Simulation summary

At the DFT-HSE06 level, the Mg_Si-Mg_Si associate in 4H-carborundum (4H polytype, charge -1, spin 3/2, on the hexagonal site of Si and the quasi-cubic site of Si, about C1 symmetry, nucleus: C with 3 Si at 1.85 to 1.87 Å and 1 Mg at 2.17 Å, 3.52 Å from the atom with the most spin) shows a principal ¹³C hyperfine value (smallest in size) of -1.74 MHz, a principal ¹³C hyperfine value (middle in size) of -1.96 MHz, a principal ¹³C hyperfine value (largest in size) of 50.3 MHz and a core-polarization part of the isotropic ¹³C hyperfine coupling of -20.1 MHz.